Formula	Space group	System	Theory	Remark	Result
corundum-type Ga<sub>2</sub>O<sub>3</sub>	-	substitutional Cu on the Ga site (Cu<sub>Ga</sub>)	G₀W₀@r2SCAN + r2SCAN relaxation energies	less sure for a partly filled d or f shell; a charge may not be stable; the host's gap may be too narrow; a doubtful quasiparticle; not converged with the cell's size; not checked against measurements	transition level ε(-/2-) measured from the VBM 5.32 eV
I atom elimination from CBrI upon gas-phase electron capture to leave the CBr⁻ anion	-	-	ωB97M-V//ωB97X-D3(BJ)	not checked against measurements	thermodynamic threshold (T = 0 K) 0.46 eV
reaction NClBr<sub>2</sub>(g) + e⁻ → NBr<sub>2</sub>⁻(g, weakly bound fragment complex) + Cl(g)	-	-	r2SCAN-D4//ωB97X-D3(BJ)	not checked against measurements	thermodynamic threshold (T = 0 K) -0.89 eV
the aqueous cleavage of the Si-Ge bond of Si(OSiH3)2(GeH3)-GeH3 (a cluster model of SiGe under its native oxide) by water	-	3 further explicit waters, in pure water, direct path with no adduct	LC-ωPBE-D3(BJ)/SMD//B3LYP-D4	this method missed its lab check	Gibbs free energy of the reactant complex relative to the separated reactants at 25 °C 24.9 kJ/mol; G<sub>rel</sub>(TS1) for Si-O formation, Si-Ge scission and H transfer (T = 25 °C, separated reactants = 0) 87.0 kJ/mol; relative Gibbs energy ΔG of the intermediate (bond cleaved, incoming group bound to the central atom, 25 °C, separated reactants as zero) 61.4 kJ/mol; ΔG of the product complex vs. separated reactants (25 °C) -80.9 kJ/mol
reaction Rh(hfac)* → Rh* + hfac* on Rh(111)	-	hfac: hexafluoroacetylacetonate	RPBE//rev-vdW-DF2	this method puts whole depositions too far uphill	ΔE<sub>r</sub> (each adsorbed species calculated separately) 0.21 eV
hydrogen-covered Si(001)-(2×1) surface, apart from the reaction site, with one antimony atom directly underneath that site	-	reaction SiH2Cl2(g) → SiH2Cl* + Cl* (dissociative adsorption) at the two atoms of one dimer (bare Si and bare Si), 2.36 nm² cell	transition-state theory on RPBE//r2SCAN+rVV10	r2SCAN+rVV10 missed its lab check on barriers	log10 of the rate in s⁻¹ per unoccupied site for gas-phase reactant at 1 Torr crossing the barrier at 400 °C -4.6; log10 of the rate in s⁻¹ per unoccupied site for gas-phase reactant at 1 Torr crossing the barrier at 600 °C -3.2; log10 of the rate in s⁻¹ per unoccupied site for gas-phase reactant at 1 Torr crossing the barrier at 800 °C -2.3; log10 of the rate in s⁻¹ per unoccupied site for gas-phase reactant at 1 Torr crossing the barrier at 1000 °C -1.6
the reaction SiH3SiHSiH3* → SiH3SiH* + SiH3* on Ni-terminated δ-Ni2Si(100) (axes b < a < c)	-	-	optB88-vdW//rev-vdW-DF2	the same calculation in rev-vdW-DF2 missed its lab check; a bond is so stretched that an adsorbate may be little more than its pieces; the barrier may be too low, as DFT didn't follow the whole path; only an estimate, as no saddle converged	activation energy from the adsorbed reactant 0.41 eV
cubic Al<sub>3</sub>Sc	Pm-3m, No. 221	freestanding 1.02 nm thick membrane with (100) surface orientation, made, 5 atomic layers, both faces Al-terminated, 300 K, current along [011]	r2SCAN	not checked against measurements	ballistic conductance per width G/W at -0.2 eV relative to the Fermi level 6.26 G₀/nm; ballistic conductance per width G/W at -0.1 eV relative to the Fermi level 6.06 G₀/nm; ballistic conductance per width G/W at +0.1 eV relative to the Fermi level 8.00 G₀/nm; ballistic conductance per width G/W at +0.2 eV relative to the Fermi level 8.85 G₀/nm